According to r2SCAN, a Ga atom (bonded to 4 O at 1.77 to 1.89 Å) in low-density non-crystalline InGaZnO4 (mass density 5.53 g/cm³) (defect-free quenched configuration #3) (remark: such values missed their lab check; a learned potential made the glass) has a quadrupole coupling C_Q of ⁷¹Ga of -22.4 MHz and a field-gradient asymmetry η of 0.64. At the r2SCAN level, a Ga atom (bonded to 5 O; 3.85 Å from the defect) at an O vacancy holding one H (charge +1; as H on metal; the missing O was bonded to 3 Ga; nearest metals Ga at 1.7 Å, Ga at 1.9 Å, Ga at 2.1 Å, Ga at 3.3 Å and Ga at 3.4 Å) in Ga2O3 with an amorphous structure (remark: such values missed their lab check; a learned potential made the glass) shows a quadrupole coupling C_Q of ⁷¹Ga of -25.8 MHz and a field-gradient asymmetry η of 0.64. At the LAK on r²SCAN geometries level, a Ga atom (bonded to 4 O; 3.27 Å from the defect) at an O vacancy holding two H (charge +2; as one H on metal and a hydroxyl; the missing O was bonded to 2 Ga and 2 Zn; nearest metals Ga at 1.8 Å, Zn at 2.2 Å, Ga at 2.3 Å, Zn at 2.5 Å and Ga at 3.2 Å) in amorphous GaZnO_x (Ga/Zn = 5/1) (remark: such values missed their lab check; a learned potential made the glass) shows a quadrupole coupling C_Q of ⁷¹Ga of 15.0 MHz. At the LAK on r²SCAN geometries level, a Ga atom (bonded to 4 O; 3.49 Å from the defect) at interstitial H (charge -1; as a hydroxyl; nearest metals Zn at 2.3 Å, Ga at 2.4 Å, Ga at 2.4 Å, In at 2.8 Å and In at 2.9 Å) in amorphous mixed oxide of indium, gallium and zinc in the atomic proportions 2:2:1 (remark: such values missed their lab check; a learned potential made the glass; it may ionize in a larger cell; metals trap two of the electrons, and in HSE06 such forms are almost never as stable as charge +1) shows a quadrupole coupling C_Q of ⁷¹Ga of 29.1 MHz.